First-principles data

DFT (r2SCAN) predicts that Ta2NbWO8 (P-1) (remark: doubtful: it includes the strain energy of another functional's geometry) has a formation energy of -2.59 eV/atom.

MACE-MPA-0+D3(BJ) (machine-learned potential) predicts that HfCe2O6 (P-3m1) has a volume of 12.5 Å³/atom.

DFT (PBE) predicts that Ga7Ni8Co8Zr6 (Fm-3m) has a lattice constant a of 11.65 Å.

AM05 predicts that B2 HgMn has a computed band gap of 0.00 eV. Experiment gives it a band gap of 0 eV (metallic, no gap).

vdW-DF gives TiAl2SrO6 (R32) (at a pressure of 1.5 GPa) a hole mass (harmonic mean over directions) of 1.402 m_e.

DFT (PBE) gives Ga2In3SbN6 (P3m1) (in the In3Ga2AlN6 lattice) a mean distance to the nearest neighbour of 2.021 Å and a mean distance from the Sb site to its 4 nearest neighbours of 2.226 Å.

MACE-MPA-0 (machine-learned potential) predicts that AlScGa4In2S12 (P1) (remark: doubtful: it relaxed to a cell whose proportions differ from the given one's by over 8%; without LO-TO splitting) has a highest zone-center phonon of 373 cm-1.

GW (G0W0 from PBE) predicts that VNa3As2Cl2 (Fmm2) has a computed band gap of 2.06 eV.